Task: estimate the ωB97X-D3(BJ) result for the protonolysis reaction Ga(CH<sub>3</sub>)I<sub>2</sub>(g) + HI(g) → GaI<sub>3</sub>(g) + CH<sub>4</sub>(g).
Answer: R_Ga–C (reacting bond in reactant 1) 1.95 Å, Mayer bond order (MBO) of the reactive Ga–C bond in the first reactant 1.09, q(Ga) (Hirshfeld, reactant 1) 0.40 e, H–I interatomic distance for the bond undergoing reaction in the second reactant 1.61 Å and Mayer bond order in reactant 2 of the H–I bond involved in the reaction 0.99